Simulation summary

Within transition-state theory on RPBE//r2SCAN+rVV10, the etch step (*Si)3Si• + SF6(g) → (*Si)3SiF + SF5(g) (the dangling bond taking F from SF6) on H-covered Si(111) with one adatom bound to each topmost Si (A_cell = 1.15 nm²) (remark: r2SCAN+rVV10 missed its lab check on barriers; semilocal DFT tends to lower or remove radicals' barriers) is found to have a log10 of the elementary-step rate per free surface site in s⁻¹ from the gas at p = 1 Torr and T = 25 °C of 0.8, a log10 of the elementary-step rate per free surface site in s⁻¹ from the gas at p = 1 Torr and T = 250 °C of 2.1 and a log10 of the elementary-step rate per free surface site in s⁻¹ from the gas at p = 1 Torr and T = 600 °C of 3.0. Within transition-state theory on r2SCAN+rVV10, the reaction N-H* + SiI4 → N-SiI3* + HI (first ligand exchange) on β-Si3N4(0001) surface with 6.0 NH2/nm² and 6.0 NH/nm² (in-plane supercell area 1.50 nm²) (remark: this method missed its lab check on barriers; a lower path may exist) is found to have a common logarithm of the barrier-crossing frequency per free site, in s⁻¹, from the gas at 1 Torr and 100 °C of -8.8, a common logarithm of the barrier-crossing frequency per free site, in s⁻¹, from the gas at 1 Torr and 200 °C of -7.1, a common logarithm of the barrier-crossing frequency per free site, in s⁻¹, from the gas at 1 Torr and 300 °C of -6.0, a common logarithm of the barrier-crossing frequency per free site, in s⁻¹, from the gas at 1 Torr and 400 °C of -5.2, a log10 of the rate constant in s⁻¹ from the adsorbed state at 100 °C of -2.2 and a log10 of the rate constant in s⁻¹ from the adsorbed state at 200 °C of 0.8. The etch step (*Ge)(*Si)SiF2 + HF(g) → (*Ge)SiF3 + *SiH (HF breaking the Si-Si back bond; once the site has reacted with 1 HF) on H/Si0.5Ge0.5(100)-(2×1) at a coverage of one H on each dimer atom (at the Si that starts bonded to F at 1.60, F at 1.61, Si at 2.35 and Ge at 2.39 Å, whose 2.35 Å bond breaks, 1.22 nm² cell) was studied in transition-state theory on HSE06-D3(BJ)//r2SCAN+rVV10 (remark: r2SCAN+rVV10 missed its lab check on barriers; one random arrangement of the alloy), where its log10 of the elementary-step rate per free surface site in s⁻¹ from the gas at p = 1 Torr and T = 25 °C equals -19.7, its log10 of the elementary-step rate per free surface site in s⁻¹ from the gas at p = 1 Torr and T = 250 °C equals -10.0, its log10 of the elementary-step rate per free surface site in s⁻¹ from the gas at p = 1 Torr and T = 600 °C equals -4.7, its log10 of the rate constant in s⁻¹ for reaction from the adsorbed state at 25 °C equals -13.9 and its log10 of the rate constant in s⁻¹ for reaction from the adsorbed state at 250 °C equals -2.7. The etch step (*O)3SiF + COF2(g) → (*O)2SiF2 + *OCOF (COF2 breaking the Si-O back bond) on α-cristobalite SiO2(101) slab terminated with F at an areal density of 4.9 nm⁻² (A_cell = 1.63 nm²) was studied in transition-state theory on RPBE//r2SCAN+rVV10 (remark: r2SCAN+rVV10 missed its lab check on barriers), where its log10 of the elementary-step rate per free surface site in s⁻¹ from the gas at p = 1 Torr and T = 25 °C equals -39.5, its log10 of the elementary-step rate per free surface site in s⁻¹ from the gas at p = 1 Torr and T = 250 °C equals -22.2 and its log10 of the elementary-step rate per free surface site in s⁻¹ from the gas at p = 1 Torr and T = 600 °C equals -12.8.